Crystal & Space group & Case & Functional & Remark & Result \\
\hline
bixbyite indium oxide & Ia$\bar{3}$ & Sn–Zn defect pair (Sn$_\text{In}$–Zn$_\text{In}$), charge +1, spin 1/2, on the In site with 6 O at a mean 2.19 Å and the In site with 6 O at a mean 2.19 Å, about C1 symmetry, nucleus: In with 6 O at 2.12 to 2.29 Å, 4.79 Å from the atom with the most spin & DD-PBE0 on HSE06 geometries & a lower, rearranged state exists; the isotropic part lacks core polarization & Fermi contact hyperfine parameter a of ¹¹⁵In -43.7 MHz; ¹¹⁵In anisotropic HF coupling A$_{aniso}$ (A∥ = A$_{iso}$ + 2A_aniso) 1.58 MHz \\
beta-silicon nitride & - & Ti–vacancy defect pair (Ti$_\text{Si}$–V$_\text{N}$), lowest-energy configuration for each charge state & DFT-HSE06 & the supercell may bias an open shell's anisotropy; not checked against measurements & strain derivative of the formation energy in charge state 0 under tensile biaxial strain in the (001) plane 5 meV/%; dE_f/dε for uniaxial stress ∥ [100] (ε > 0 in tension, q = 0, min. over orientations) -24 meV/%; rate of change of the formation energy with uniaxial-stress tensile strain along [100], q = 0, highest value over orientations 18 meV/% \\
As on Si's site near the interface of SiO2 on Si3N4 & - & 1.1 Å into the amorphous SiO2 from interface 2, at a site bonded to 1 N + 3 O & TASK & one site in one model; the same calculation in HSE06 missed its lab check & spacing of the (q/q−1) and (q+1/q) charge transition levels, U_eff = ε(q/q−1) − ε(q+1/q), at q = 0 0.32 eV \\
reaction Ir(cyclo[CH2CH2CHCHCH2CHCHCH])(Cp)* → Ir(Cp)* + cyclo[CH2CH2CHCHCH2CHCHCH]* on Ir(100) & - & - & rev-vdW-DF2 & a much lower path may exist; an earlier saddle may be higher & stretched Ir-C bond length in the TS geometry (bond breaking) 3.29 Å; ν$_{imag}$ of the transition state (magnitude, slab frozen) 41 cm⁻¹; net Bader charge of the adsorbate at the transition state -0.20 e; zero-point vibrational energy correction to the forward reaction barrier 0.02 eV \\
reaction Mo(CH2CHCH2)Cp(CO)2* → Mo(cyclo[CCHCHCHCH])(CH2CHCH2)(CO)2* + H* on Mo(321) precovered with 1.8 (Cp) per nm² & - & 1.67 nm² surface supercell & harmonic transition-state theory on rev-vdW-DF2 & this method missed its lab check on clean surfaces' barriers; may be too fast, as any rise to the separated fragments isn't counted & log10(s$_r$) at 300 °C, with s$_r$ the reactive sticking coefficient without blocking by the layer 0.0 \\
ordered Ga$_{0.875}$Al$_{0.125}$As & F$\bar{4}$3m & Au interstitial, alloy with ordered site occupancies & DD-RSH-CAM & - & nearest-neighbour Au–Ga distance, charge state +1 2.45 Å; nearest-neighbour Au–As distance, charge state -1 2.40 Å \\
borophosphosilicate glass with three B and two P to 14 Si (modelled as Si28B6P4O75) & - & reaction B-O + HBr → B-Br + H-O of one molecule with one B-O bond, at one 1.37 Å bond picked for a low transition state, with the attacked B bonded to 3 O, and the leaving O to 1 B and 1 Si at an angle of 118° to the bond & r²SCAN+rVV10 & this method missed its lab check on reaction energies; the glass is a bond-switching model; the attacked bond doesn't fully break & reaction Gibbs energy at 25 °C and 1 bar partial pressure of each gas 1.02 eV; reaction Gibbs energy at 400 °C and 1 bar partial pressure of each gas 1.60 eV; reaction Gibbs energy at 900 °C and 1 bar partial pressure of each gas 2.34 eV \\
Sn interstitial in a-La$_2$O$_3$ & - & defect charge +4, E$_F$ at mid-gap, mean over cells (lowest-energy site in each) & DD-PBE0 on r²SCAN geometries & not checked against measurements; a learned potential made the glass; the glass settled further in some cells & solution energy referenced to the isolated Sn atom -3.30 eV \\
monolayer PtSSe on monolayer ZrS$_2$, Se-Pt-S from the bottom, in the stacking halfway between AbC AcB and AbC BaC & - & site letters run upward, cations lowercase and anions uppercase, layers constrained to equal in-plane lattice constants & rev-vdW-DF2 & not checked against measurements & electrostatic potential difference (vacuum above minus vacuum below) -662.6 mV \\
one Al adatom on the Se-terminated face of free-standing Janus MoSSe monolayer (2H phase) & - & - & DFT-HSE06 & - & favored charge state with the Fermi energy at the gap centre 1 e; largest stable q (signed) 1 e; stable charge state, min. 0.00 e \\
baddeleyite-type hafnium oxide & - & Ba–S defect pair (Ba$_\text{Hf}$–S$_\text{O}$), charge 0, on the O site with 3 Hf at 2.04 to 2.14 Å, atom: O with 2 Hf at 1.99 to 2.02 Å and 1 Ba at 2.62 Å, 2.6 Å from the defect & DFT-r2SCAN & - & ground-state Bader charge of O -1.28 e; change in O Bader charge relative to the perfect crystal 0.01 e \\
InGaZnO4 & P2/m & Mg on Zn's site next to N on O's site, with its cations ordered, on the O site with 2 Ga + 2 Zn neighbours at a mean 2.03 Å, net spin 1 μB at charge 0 and 0 μB at charge -1 & DFT-HSE06 & the pair isn't bound at some charges & acceptor ionization energy (0/-) 2.06 eV; (0/-) charge transition level below the CBM 0.96 eV \\
reaction Ni(iPr-amd)2(g) + 1/2 [AlCl3]2(g) + 1/2 H2(g) → NiAl(s) + 2 CH3CH(CH3)NC(CH3)NC(CH3)CH3(g) + 3 HCl(g) & - & iPr-amd: N,N'-diisopropylacetamidinate & optB88-vdW//rev-vdW-DF2 & this method missed its lab check, putting depositions too far uphill & E$_{elec}$(products) − E$_{elec}$(reactants) 3.50 eV; reaction free energy at 200 °C with each gas at 1 bar 0.75 eV; reaction free energy at 300 °C with each gas at 1 bar 0.25 eV; reaction free energy at 400 °C with each gas at 1 bar -0.25 eV \\
gaseous CoO(OH)2 & - & name: dihydroxooxocobalt & G0W0@ωB97X-D3(BJ)//ωB97X-D3(BJ) & not checked against measurements & negative of the energy of occupied level 13 relative to vacuum, counted from the highest, degenerate levels grouped 14.4 eV; negative of the energy of occupied level 14 relative to vacuum, counted from the highest, degenerate levels grouped 15.0 eV; negative of the energy of occupied level 15 relative to vacuum, counted from the highest, degenerate levels grouped 15.2 eV; negative of the energy of occupied level 16 relative to vacuum, counted from the highest, degenerate levels grouped 15.5 eV; negative of the energy of occupied level 17 relative to vacuum, counted from the highest, degenerate levels grouped 15.5 eV; negative of the energy of occupied level 18 relative to vacuum, counted from the highest, degenerate levels grouped 17.4 eV \\
α-cristobalite SiO$_2$(101) surface with 4.9 single silanol groups per nm² & - & band of the O-H stretch of weakly hydrogen-bonded OH bonded to Hf and Si (one mode per cell) at the reacting site after the step O-HfI3* + H2S → O-HfI2(SH)* + HI (earlier: HfI4 binds at O-H and loses I as HI), 1.6 nm² supercell & rev-vdW-DF2 & the product may have lower forms & mean bond length ⟨r⟩ of the stretching bonds 0.986 Å \\
silicon (Si) & Fd$\bar{3}$m & interstitial arsenic atom at a 90° Shockley partial dislocation, Burgers vector 1/6⟨112⟩, line along ⟨110⟩, glide plane (111), core structure: glide set, with the single-period reconstruction, one defect per 15.4 Å of line & DFT-r2SCAN & this method missed its lab check; the clean core has a lower form, which was corrected for & segregation energy to the dislocation for charge state 0, sign chosen so that positive means attraction 2.52 eV; segregation energy to the dislocation for charge state +1, sign chosen so that positive means attraction 2.39 eV; segregation energy to the dislocation for charge state -1, sign chosen so that positive means attraction 2.60 eV \\
amorphous 1:1:2 indium-gallium-zinc oxide & - & Zn atom (neighbours O at 1.90, 2.01 and 2.07 Å; H at 1.68 Å; nearest metal Zn at 2.63 Å; 1.68 Å from the defect) at interstitial H (charge -1; as H on metal; nearest metals Zn at 1.7 Å, Zn at 1.8 Å, Zn at 2.8 Å, Zn at 3.0 Å and In at 3.0 Å) & r²SCAN ΔSCF & not checked against measurements; a learned potential made the glass; usually not the lowest form at this charge; without the cell's charged background, about 0.2 eV higher per unit of positive charge & Zn 2p binding energy relative to the average for zinc in the defect-free film -0.49 eV \\
fluorinated α-Al2O3(0001), with 10.2 F per nm² & - & reaction AlBr2* + F* + SiBr4(g) → AlBr3* + SiFBr3(g) at a top Al atom (originally bonded to 3 F and 3 O), in a rebuilt form of the surface, 1.37 nm² cell & rev-vdW-DF2//r²SCAN+rVV10 & not checked against measurements; a state may be metastable; the surface has many rebuilt forms, and lower ones may exist & ligand-uptake reaction energy 0.16 eV \\
CH$_2$C(O)CHC(O)O(ads) → CH$_2$C(O)CHCO(ads) + O(ads) on the Pt(111) surface & - & - & r²SCAN+rVV10//rev-vdW-DF2 & not checked against measurements & ΔE of reaction with adsorbates at infinite separation 0.05 eV \\
the aqueous cleavage of the Si-O bond of Si(OSiH3)3-OSiH3 (a cluster model of SiO2) by two HF & - & 3 further explicit waters, etchant at 1 mol/L, its parts already together, associative path & ωB97M-V/C-PCM//B3LYP-D4 & this method missed its lab check & ΔG of the product complex vs. separated reactants (25 °C) 41.6 kJ mol⁻¹ \\
ordered Hf$_{0.5}$Zr$_{0.5}$O$_2$ & Pc & Y–H defect pair (Y$_\text{Zr}$–H$_\text{i}$), polar orthorhombic phase, Hf and Zr in alternate (001) planes, charge +1, spin 1/2, about C1 symmetry, nucleus: Y with 8 O at 2.14 to 3.02 Å and 1 H at 2.74 Å, part of the defect, 2.4 Å from the atom with the most spin & DFT-HSE06 & a lower, rearranged state exists & ∫(ρ↑ − ρ↓) dV over the atom's Voronoi cell -0.001 electrons; d-projected spin magnetization within the atom's PAW sphere -0.002 electrons \\
CH$_3$CH$_2$I(ads) → CH$_2$CH$_2$I(ads) + H(ads) on the Co(0001) surface & - & - & RPBE//rev-vdW-DF2 & the path may rise further; only an estimate, as no saddle converged; a reactant or product has no intact minimum; further bonds break past the saddle & forward barrier E$_a$,fwd, referenced to the adsorbed reactant 0.42 eV; E$_a$,app (from the gas-phase reactant) 0.27 eV \\
the reaction SiH3CH3* → CH3* + SiH3* on Si-terminated TaSi2(10-12) precovered with 17.7 Ta per nm² & - & 1.53 nm² cell & harmonic transition-state theory on optB88-vdW//rev-vdW-DF2 & the same calculation in rev-vdW-DF2 missed its lab check on clean surfaces' barriers; the layer has a lower arrangement that the search missed; the barrier may be too high, as the path starts above the reactants' lowest state & base-10 logarithm of the reactive sticking coefficient at 300 °C 0.0 \\
RuF5 adsorbed on Al-terminated RuAl(100) precovered with 2.8 CH3CH(CH2)CH3 per nm² & - & 1.07 nm² cell & optB88-vdW//rev-vdW-DF2 & the same calculation in rev-vdW-DF2 missed its lab check on clean surfaces; it may split as it lands & E$_{ads}$ (negative if bound) -8.88 eV; change in E$_{ads}$ with respect to the pristine surface (positive = less strongly bound) 0.32 eV \\